Computed values

| formula | symmetry | method | result |
|---|---|---|---|
| Rb3BiU3Se8 | No. 166 | r2SCAN+rVV10 | per-atom electron population of the occupied U(5f) states 3.0; occupied U 5f band centre relative to EF -0.78 eV; per-atom electron population of the occupied Se(4p) states 4.6; occupied Se 4p band centre relative to EF -3.23 eV |
| Y3CoIn | No. 2 | r²SCAN | per-atom electron population of the occupied In(5p) states 2.5; occupied In 5p band centre relative to EF -1.81 eV |
| Pt6InSb | P4/mmm | r²SCAN | per-atom electron population of the occupied Pt(5d) states 9.0; occupied Pt 5d band centre relative to EF -3.45 eV; per-atom electron population of the occupied In(5s) states 1.2; occupied In 5s band centre relative to EF -6.66 eV; per-atom electron population of the occupied In(5p) states 2.0; occupied In 5p band centre relative to EF -5.06 eV |
| CuPd2F11 | No. 72 | r2SCAN+rVV10 | per-atom electron population of the occupied Cu(3d) states 9.1; occupied Cu 3d band centre relative to EF -2.01 eV; per-atom electron population of the occupied Pd(4d) states 7.5; occupied Pd 4d band centre relative to EF -3.84 eV; per-atom electron population of the occupied F(2p) states 5.5; occupied F 2p band centre relative to EF -2.83 eV |
| LaIr2Sn2 | No. 139 | r²SCAN | per-atom electron population of the occupied La(5d) states 2.1; occupied La 5d band centre relative to EF -2.59 eV; per-atom electron population of the occupied La(4f) states 0.2; occupied La 4f band centre relative to EF -1.89 eV; per-atom electron population of the occupied Ir(5d) states 8.1; occupied Ir 5d band centre relative to EF -2.83 eV |
| Ru5InSi4 | P4/mmm | r²SCAN | per-atom electron population of the occupied Ru(4d) states 7.6; occupied Ru 4d band centre relative to EF -2.91 eV; per-atom electron population of the occupied In(5s) states 0.9; occupied In 5s band centre relative to EF -7.08 eV; per-atom electron population of the occupied In(5p) states 2.1; occupied In 5p band centre relative to EF -4.21 eV |
| NiRuZnGe | No. 47 | r²SCAN | per-atom electron population of the occupied Ni(3d) states 9.0; occupied Ni 3d band centre relative to EF -2.17 eV; per-atom electron population of the occupied Ru(4d) states 7.7; occupied Ru 4d band centre relative to EF -2.91 eV; per-atom electron population of the occupied Zn(3d) states 10; occupied Zn 3d band centre relative to EF -7.75 eV |
| CsKAgF6 | No. 5 | r²SCAN | per-atom electron population of the occupied F(2p) states 5.6; occupied F 2p band centre relative to the VBM -2.40 eV |